Calculated properties

[Tersoff (force field)] ordered Ge0.25Si0.75 in I-42d, tetragonal, +1.5% uniaxial strain along [100]: energy relative to the unstrained cell = 1.441 meV/atom, uniaxial stress, positive in tension = 1.500 GPa